DFT results

When CsAg2PaTe2S2 in C2/m is calculated with r²SCAN, the volume is 31.5 Å³/atom.
We ran r²SCAN+rVV10 on ThCo in I41/amd and found that its formation energy is -0.15 eV/atom.
We ran r²SCAN+rVV10 on the Sc2NiBi2 (01-18) surface in R3m, rhombohedral (no spin) and found that its surface energy is 1.11 J/m2.
We ran r²SCAN+rVV10 on CuInTe2 in Pmc21, orthorhombic and found that its shear modulus is 21 GPa and its Young's modulus is 56 GPa. Experimentally, CuInTe2 (chalcopyrite, I-42d) has a Young's modulus of 64 GPa (ultrasound).
We ran r²SCAN+U on Al3VO6 in R-3, rhombohedral and found that its mean linear thermal expansion at 300 K in the full quasi-harmonic approximation by r2SCAN+U is 5.8 10⁻⁶/K and its share of the positive part of the expansion at 300 K that modes with a negative Grüneisen parameter cancel, by r2SCAN+U is 0.00 %.
When BiZnF7 in Imma, orthorhombic is calculated with r²SCAN+rVV10, the density is 4.84 g/cm³, the energy above competing phases is 25 meV/atom and the cohesive energy is 3.36 eV/atom.
We ran r²SCAN on the ZnGeSe3 (1 0 1) surface in P2221, orthorhombic and found that its surface energy is 0.45 J/m2.
We ran PBEsol on the Ti3Al7 (0 0 1) surface in C2/m, monoclinic and found that its surface energy is 1.32 J/m2.